DFT results

DFT (PBEsol) predicts that WMo₅C₆ [Amm2, orthorhombic] has an E_form of -0.2 eV atom⁻¹.
DFT (PBEsol) gives CaMgTe₂Se₈ [I4̄, tetragonal] an E_form of -0.3 eV atom⁻¹.
DFT (PBEsol) predicts that Ba₂OI₂ [Cmmm, orthorhombic] has an E_form of -2.1 eV atom⁻¹.
rev-vdW-DF2 predicts that HgSnS₂ [P6̄m2, hexagonal] has an E_form of -0.1 eV atom⁻¹.
DFT (PBE) gives Dy₅Co₂Bi [I4/mcm, tetragonal] an E_form of -0.4 eV atom⁻¹.
MACE-MPA-0 (machine-learned potential) predicts that GaAl2BAs4 [Pmm2] has an E_form of -0.2 eV atom⁻¹.
DFT-LDA gives Sr₃P₂As₄Cl₄ [P3m1, trigonal] (remark: doubtful: it includes the strain energy of another functional's geometry) an E_form of -0.9 eV atom⁻¹.
PBE+D3(BJ) gives BaBiS₂Br [I4mm, tetragonal] an E_form of -1.3 eV atom⁻¹.
DFT (PBEsol) gives YAl2GaN4 [I4/mmm] an E_form of -0.9 eV atom⁻¹.
LAK gives Ti₃Pd₄NiSi₈ [Pm, monoclinic] (remark: doubtful: it includes the strain energy of another functional's geometry) an E_form of -0.3 eV atom⁻¹.
DFT (PBE) predicts that KScTi₂O₆ [I4̄2m, tetragonal] has an E_form of -2.9 eV atom⁻¹.
PET-OMat-S (machine-learned potential) predicts that Sn₄S₅Se₃ [Cm, monoclinic] has an E_form of -0.4 eV atom⁻¹.
r2SCAN+D3(BJ)-ATM predicts that SnSi₃O₈ [Immm, orthorhombic] has an E_form of -2.5 eV atom⁻¹.
PBE+U predicts that CuMnSe₂O₆ [P2₁/c, monoclinic] has an E_form of -1.3 eV atom⁻¹.
SevenNet-l3i5+D3(BJ) (machine-learned potential) gives MgCdS₂ [I4̄2d, tetragonal] an E_form of -1.1 eV atom⁻¹.
PET-OMAD-S (machine-learned potential) gives In₃P₂As [Cm, monoclinic] (Cm order with 44% unlike pairs) an E_form of -0.2 eV atom⁻¹.